DFT results

HfMoN₂ (space group Pnma), (011) surface by r²SCAN => surface energy 2.17 J/m²